First-principles data

Within r2SCAN+rVV10//rev-vdW-DF2, the reaction N2H4* → NH2NH* + H* on Ru(0001) precovered with 2.9 CH2CHCH2 per nm² (1.02 nm² cell) (remark: not checked against measurements) is found to have a reaction energy (each species adsorbed separately) of -0.97 eV.
Within RPBE//rev-vdW-DF2, Al(CH3)Cl* → AlCl* + CH3* on the Al/Cu-terminated η2-CuAl(001) surface, indexed with b < c < a (remark: this method puts whole depositions too far uphill) is found to have a reaction energy (each species adsorbed separately) of 0.16 eV.
Within RPBE//rev-vdW-DF2, the reaction Ru(Me-amd)2(CO)2* → Ru(CH3NC(CH3)NCH2)(Me-amd)(CO)2* + H* on Ru/Si-terminated CsCl-type RuSi(110) (Me-amd: N,N'-dimethylacetamidinate) (remark: this method puts whole depositions too far uphill) is found to have a reaction energy (each species adsorbed separately) of -0.57 eV.
C2H5* dissociation to CH3CH* + H* on the RuAl(110) surface exposing both Al and Ru was studied in rev-vdW-DF2 (remark: not checked against measurements), where its reaction energy (each species adsorbed separately) equals -0.31 eV.
Within optB88-vdW//rev-vdW-DF2, the reaction HfH(cyclo[CCHCHCHCH])CpCl* → HfH(cyclo[CCHCHCHCH])Cl* + (Cp)* on Hf/N-terminated HfN(100) (remark: this method puts whole depositions too far uphill) is found to have a reaction energy (each species adsorbed separately) of -0.06 eV.
Within rev-vdW-DF2, Si2Cl6* → 2 SiCl3* over Si-precovered, Si-terminated NbSi2(10-12) at an extra Si density of 3.9 nm⁻² (periodic surface cell of 1.53 square nanometres) (remark: not checked against measurements; the surface itself rearranges; the search may have missed a lower arrangement of the layer) is found to have a reaction energy (each species adsorbed separately) of -1.60 eV.
Within rev-vdW-DF2, *CCHCHCHCC + *O → *CCCHCHCC + *OH on Ir(100) (remark: not checked against measurements) is found to have a reaction energy (each species adsorbed separately) of -0.36 eV.
Within RPBE//rev-vdW-DF2, the reaction Ti(CH2)(CH3)Cp2* → Ti(CH3)Cp2* + CH2* on Si-terminated C49-TiSi2(021) (axes a < c < b) (remark: this method puts whole depositions too far uphill) is found to have a reaction energy (each species adsorbed separately) of 0.05 eV.
the reaction Rh(cod)(Cp)* → Rh(cyclo[CH2CH2CHCHCH2CHCHCH])(Cp)* + H* on Rh(100) (cod: 1,5-cyclooctadiene) was studied in optB88-vdW//rev-vdW-DF2 (remark: this method puts whole depositions too far uphill; an adsorbate's ring lies on the surface, and has nearly left its metal), where its reaction energy (each species adsorbed separately) equals -1.56 eV.
the reaction CH2C(CH)NH* → CH2C(CH)N* + H* on Al/Cu-terminated θ-CuAl2(101) was studied in r2SCAN+rVV10//rev-vdW-DF2 (remark: not checked against measurements; a pose that displaces a surface atom is lower), where its reaction energy (each species adsorbed separately) equals -0.55 eV.
Within RPBE//rev-vdW-DF2, the reaction Zr(CH3O)* + H* → Zr* + CH3OH* on Al-terminated D023-ZrAl3(110) (remark: this method puts whole depositions too far uphill) is found to have a reaction energy (each species adsorbed separately) of 1.86 eV.
The reaction O-H* + O-Ga(NMe2)2* → (O)2Ga(NMe2)* + HNMe2 (later ligand exchange; following O-H* + Ga(NMe2)3 → O-Ga(NMe2)2* + HNMe2; the grafted Ga is bonded to one O and one OH of the surface) on a-SiO2 at a surface coverage of 4.1 OH/nm² (computational cell spanning 1.45 nm^2) was studied in HSE06-D3(BJ)//r2SCAN+rVV10 with a ωB97M-V cluster correction (remark: not checked against measurements; one patch of a glass that a learned potential made; the starting surface has a lower form), where its reaction energy (to the separated products) equals 2.29 eV, its reaction energy (to the adsorbed products, before desorption) equals -0.09 eV and its desorption energy of the gaseous product equals 2.38 eV.
The reaction O-H* + O-Mg(C5H5)* → (O)2Mg* + CpH (later ligand exchange; following O-H* + MgCp2 → O-Mg(C5H5)* + CpH; the grafted Mg is bonded to two O and one OH of the surface) on hydroxylated monoclinic HfO2(-111), with 2.3 terminal OH and 2.3 bridging OH per nm² (computational cell spanning 1.31 nm^2) was studied in RPBE//r2SCAN+rVV10 (remark: not checked against measurements), where its reaction energy (to the separated products) equals 1.39 eV, its reaction energy (to the adsorbed products, before desorption) equals 0.89 eV and its desorption energy of the gaseous product equals 0.49 eV.
the dissociation of Mo(NH2)(PF3)3* into Mo(PF3)3* and NH2* on Mo/N-terminated β-Mo2N(001) was studied in RPBE//rev-vdW-DF2 (remark: this method puts whole depositions too far uphill), where its reaction energy (each species adsorbed separately) equals 0.36 eV.
Within rev-vdW-DF2, the reaction Ti(CH3)Cp2* → Ti(CH3)(Cp)* + (Cp)* on Si/Ti-terminated Ti5Si3(0001) (remark: this method puts whole depositions too far uphill; the program warned about an electronic state; an adsorbate's ring lies on the surface, and has nearly left its metal) is found to have a reaction energy (each species adsorbed separately) of -0.27 eV.
the reaction Mo(CO)6* → Mo(CO)5* + CO* on Mo/Si-terminated tetragonal MoSi2(110) was studied in r2SCAN+rVV10//rev-vdW-DF2 (remark: this method puts whole depositions too far uphill; a pose with a barely broken bond is lower), where its reaction energy (each species adsorbed separately) equals -2.63 eV.